Calculated properties

With r2SCAN, we obtain for Zr2TiNiPd3As4 [Pm] an intraband plasma frequency of 1.16 eV, a root-mean-square Fermi velocity of 2.61 ×10⁵ m/s, an interconnect figure of merit ρλ of 98.4 ×10⁻¹⁶ Ω m², a ħω_p,min of 1.02 eV, a maximum plasma energy ħω_p of 1.28 eV and a resistivity–mean free path product along the best axis of 85.4 ×10⁻¹⁶ Ω m². With r2SCAN, we obtain for NaLi2CuH4 [I-42m] an effective mass of holes in the a–b plane of 1.4 m0 and a c-axis hole mass m_h,c of 0.71 m0. Calculations on La6Pd13Cd4 [Im-3m] with r2SCAN yield an interband part of Im ε(ω) at a photon energy of 0.5 eV of 41, an interband part of Im ε(ω) at a photon energy of 0.75 eV of 53, an interband part of Im ε(ω) at a photon energy of 1 eV of 29, an interband part of Im ε(ω) at a photon energy of 1.25 eV of 25, an interband part of Im ε(ω) at a photon energy of 1.5 eV of 25 and an interband part of Im ε(ω) at a photon energy of 2 eV of 17. Calculations on CaCu3Ga2Sb2O12 [Pn-3] with r2SCAN yield a bulk modulus of 208 GPa. With r2SCAN+rVV10, we obtain for the Mössbauer signal from 189Os nuclei in OsO4 [I-42m] an Os isomer shift relative to a ¹⁸⁹Ir source of -3.62 mm/s. Calculations on BaRhIn6 [P4/mmm] with r2SCAN yield a wavelength of the reflectance dip of 720 nm and a dip reflectance of 54 %. Calculations on BaMg5 [P6/mmm] with r2SCAN yield a CIE L* of 89, a CIE a* of 0.00, a CIELAB b* (+ yellow, − blue) of 1 and a C* (CIELAB color) of 2. Calculations on C7H19Cl2N3OPtS [Cc] with HSE06 yield a theoretical smallest valence-to-conduction band separation at the same k-point of 4.31 eV, a theoretical band gap including spin-orbit coupling of 4.24 eV and a theoretical minimum direct band gap with spin-orbit coupling of 4.27 eV. With r2SCAN, we obtain for SrPdZnSn2 [P4/nmm] a shortest Pd–Sn bond length of 2.66 angstrom, a shortest Zn–Sn bond length of 2.77 angstrom and a shortest Sr–Sn bond length of 3.46 angstrom. With r2SCAN, we obtain for RbPuIrO6 [C2/m] a shortest Ir–O bond length of 1.88 angstrom, a shortest Pu–O bond length of 1.97 angstrom and a shortest Rb–O bond length of 3.15 angstrom. With r2SCAN+U, we obtain for Ra4AcMn3O12 [R-3m] a N(E_F) of 0.47 per eV per atom. With r2SCAN+U shifted to the HSE06 gap, we obtain for CaGe2VO6 [C2/c] a refractive index at 589 nm at 19° to the c axis of 1.91, a b-axis refractive index at 589 nm of 1.93 and a refractive index at 589 nm in a direction 33° from the a axis of 2.03.